First-principles data

We ran PBEsol+DMFT on V3Al [P4/mmm] and found that its largest lasting magnetic moment of any d shell in the paramagnetic regime is 0.247 μB, its max. d-shell μ_inst is 1.931 μB and its effective mass enhancement is 1.296.
When Zr2Nb2CN3 [Cmmm, orthorhombic] is calculated with PBEsol+DMFT, the largest lasting magnetic moment of any d shell in the paramagnetic regime is 0.110 μB, the max. d-shell μ_inst is 1.616 μB and the effective mass enhancement is 1.076.
When LaTiPt2Zn [I-4m2, tetragonal] is calculated with PBEsol+DMFT, the largest lasting magnetic moment of any d shell in the paramagnetic regime is 0.326 μB, the max. d-shell μ_inst is 1.643 μB and the effective mass enhancement is 1.157.
We ran PBEsol+DMFT on MnAu2Ga [Fm-3m] and found that its largest lasting magnetic moment of any d shell in the paramagnetic regime is 3.801 μB and its max. d-shell μ_inst is 3.895 μB.
When Ti4O [Pm-3m, cubic] is calculated with PBEsol+DMFT, the largest lasting magnetic moment of any d shell in the paramagnetic regime is 0.193 μB, the max. d-shell μ_inst is 1.691 μB and the effective mass enhancement is 1.245.
We ran PBEsol+DMFT on Mn2FeAl [P4/mmm, tetragonal] and found that its largest lasting magnetic moment of any d shell in the paramagnetic regime is 1.880 μB and its max. d-shell μ_inst is 2.615 μB.
We ran PBEsol+DMFT on LaGdLu2Co4Si4 [Imm2, orthorhombic] and found that its largest lasting magnetic moment of any d shell in the paramagnetic regime is 0.201 μB, its max. d-shell μ_inst is 1.393 μB and its effective mass enhancement is 1.206.
We ran PBEsol+DMFT on Hf2ZrRh [P4/mmm, tetragonal] and found that its largest lasting magnetic moment of any d shell in the paramagnetic regime is 0.067 μB, its max. d-shell μ_inst is 1.231 μB and its effective mass enhancement is 1.026.